Calculated properties

| compound | space group | system | theory | remark | result |
|---|---|---|---|---|---|
| Si3C2Ge | C222 | neutral Si vacancy (next to 3 C and 1 Ge), 24-atom cell, from the pure elements | PBEsol | doubtful: a label or description may not fit the structure that was computed | ΔEf 1.00 eV |
| Ag12Zn3Ga | P4/mmm | neutral C interstitial, 32-atom cell, from the pure elements | r2SCAN+SOC | doubtful: it includes the strain energy of another functional's geometry | ΔEf 3.13 eV |
| Ni4RuSi10 | R-3m | - | PET-OMat-S (machine-learned potential) | - | elastic constant C44 37.19 GPa; VRH Poisson's ratio 0.390 |
| IrMg3Pt2Y3 | P31m | neutral N at an interstitial site, 27 atoms/cell | mBEEF | - | mean density of states in a window of roughly ±0.4 eV centred on EF 0.545 states/eV per atom |
| Cu6Ga6Y | C2/m | neutral vacancy on the Ga sublattice (site 2 of 3), 26 atoms/cell | r2SCAN | - | mean density of states in a window of roughly ±0.4 eV centred on EF 0.309 states/eV per atom |
| Mo5NbTi2 | I4/mmm | - | PET-OMAD-S (machine-learned potential) | - | S-wave velocity of the polycrystalline material 2.281 km s⁻¹; elastic Debye temperature θD 307.9 K |
| Al3Ru6Ti2W | P-3m1 | Hf incorporated on the Ti sublattice, sublattice concentration 1/6 | PBEsol | - | mean density of states in a window of roughly ±0.4 eV centred on EF 0.508 states/eV per atom |
| BiLuO3(100) surface | Pnma | thickness t = 6.1 Å | r2SCAN+D3(BJ) | - | surface energy per unit area 1.11 J m-2 |